Task: estimate the r²SCAN result for monoclinic (P21/c) Hf0.5Zr0.5O2 with Sc on 6.25% of the cation sites, compensating vacancies on 1.56% of the O sites and uncompensated vacancies on 1.56% of the O sites (stress-free, one quasi-random Hf15Zr15Sc2O62 cell) (remark: not checked against measurements).
Answer: energy referenced to the polar Pca21 structure -48.0 meV per formula unit

Task: estimate the LDA result for Pbca Hf0.5Zr0.5O2 doped with 3.12% Ge on the cation sublattice plus 3.12% uncompensated vacancies on the O sublattice (fully relaxed, single Zr16Hf15GeO62 SQS) (remark: not checked against measurements).
Answer: energy referenced to the polar Pca21 structure -7.1 meV per formula unit

Task: estimate the HSE06 on r²SCAN+rVV10 geometries result for ZrO2 in the antipolar Pbca structure, dual-substituted on the cation sublattice with 6.25% La and 6.25% Nb (fully relaxed, single Zr28La2Nb2O64 SQS) (remark: not checked against measurements).
Answer: energy referenced to the polar Pca21 structure -4.8 meV per formula unit

Task: estimate the HSE06 on r²SCAN+rVV10 geometries result for La,Ce-codoped t-ZrO2 (P42/nmc) with 12.5% La and 6.25% Ce on the cation sublattice and 3.12% of O sites vacant for charge compensation (fully relaxed, single Zr26La4Ce2O62 SQS) (remark: the same calculation in r2SCAN+rVV10 missed its lab check; the polar phase is strongly distorted; the tetragonal cell is distorted, and is tetragonal only on average).
Answer: energy referenced to the polar Pca21 structure -17.4 meV per formula unit

Q: What does r²SCAN+rVV10 give for monoclinic (P21/c) Hf0.5Zr0.5O2 where Gd and Si occupy 6.25% and 3.12% of the cation sites and compensating vacancies occupy 1.56% of the O sites (fully relaxed, single Zr15Hf14Gd2SiO63 SQS) (remark: not checked against measurements)?
A: The energy referenced to the polar Pca21 structure is -22.2 meV per formula unit.

Q: What does LDA give for bismuth-doped HfO2, antipolar orthorhombic phase (Pbca), 12.5% of cation sites doped, 3.12% of oxygen sites vacant as compensation (fully relaxed, single Hf28Bi4O62 SQS) (remark: not checked against measurements)?
A: The energy referenced to the polar Pca21 structure is -3.0 meV per formula unit.

Task: estimate the r²SCAN+rVV10 result for antipolar Hf0.5Zr0.5O2 (orthorhombic, Pbca, No. 61) with cation-site occupancies of 6.25% La and 6.25% Al and a compensating O-site vacancy fraction of 3.12% (fully relaxed, single Hf14Zr14La2Al2O62 SQS) (remark: not checked against measurements; the polar phase is strongly distorted).
Answer: energy referenced to the polar Pca21 structure -7.7 meV per formula unit

Task: estimate the r²SCAN result for the P21/c monoclinic phase of Hf0.5Zr0.5O2 with Sn dopants occupying 18.8% of cation sites (fully relaxed, single Hf13Zr13Sn6O64 SQS) (remark: not checked against measurements).
Answer: energy referenced to the polar Pca21 structure -41.2 meV per formula unit

Q: What does LDA give for Y-doped, O-deficient tetragonal Hf0.5Zr0.5O2 (P42/nmc) with Y on 6.25% of cation sites and compensating vacancies on 1.56% of O sites (fully relaxed, single Hf15Zr15Y2O63 SQS) (remark: the same calculation in r2SCAN+rVV10 missed its lab check)?
A: The energy referenced to the polar Pca21 structure is 1.6 meV per formula unit.

Task: estimate the HSE06 on r²SCAN+rVV10 geometries result for the P21/c monoclinic phase of ZrO2 with Si dopants occupying 3.12% of cation sites (fully relaxed, single Zr31SiO64 SQS) (remark: not checked against measurements).
Answer: energy referenced to the polar Pca21 structure -61.8 meV per formula unit

Q: What does HSE06 on r²SCAN+rVV10 geometries give for (Ca, Ta) co-doped monoclinic ZrO2 (P21/c) with 3.12% Ca and 6.25% Ta on the cation sites (fully relaxed, single Zr29Ta2CaO64 SQS) (remark: not checked against measurements)?
A: The energy referenced to the polar Pca21 structure is -58.9 meV per formula unit.

Q: What does GGA-PBEsol give for vanadium and nitrogen co-doped monoclinic HfO2 (P21/c) with cation-site and anion-site dopant fractions of 12.5% and 6.25% respectively (fully relaxed, single Hf28V4O60N4 SQS) (remark: not checked against measurements)?
A: The energy referenced to the polar Pca21 structure is -46.1 meV per formula unit.

Task: estimate the r²SCAN result for Cd-substituted m-phase Hf0.5Zr0.5O2 (P21/c) with a Cd cation fraction of 6.25% and a compensating O-vacancy fraction of 3.12% (fully relaxed, single Hf15Zr15Cd2O62 SQS) (remark: not checked against measurements).
Answer: energy referenced to the polar Pca21 structure -49.1 meV per formula unit

Task: estimate the LDA result for HfO2 in the antipolar Pbca structure, dual-substituted on the cation sublattice with 3.12% Y and 3.12% Nb (fully relaxed, single Hf30YNbO64 SQS) (remark: not checked against measurements).
Answer: energy referenced to the polar Pca21 structure -18.7 meV per formula unit

Task: estimate the LDA result for Yb-doped, O-deficient tetragonal HfO2 (P42/nmc) with Yb on 6.25% of cation sites and compensating vacancies on 1.56% of O sites (fully relaxed, single Hf30Yb2O63 SQS) (remark: the same calculation in r2SCAN+rVV10 missed its lab check).
Answer: energy referenced to the polar Pca21 structure 28.8 meV per formula unit

Q: What does HSE06 on r²SCAN+rVV10 geometries give for the P21/c monoclinic phase of Hf0.5Zr0.5O2 with Ge dopants occupying 18.8% of cation sites (fully relaxed, single Hf13Zr13Ge6O64 SQS) (remark: not checked against measurements; the polar phase is strongly distorted; the monoclinic phase is strongly distorted)?
A: The energy referenced to the polar Pca21 structure is -54.4 meV per formula unit.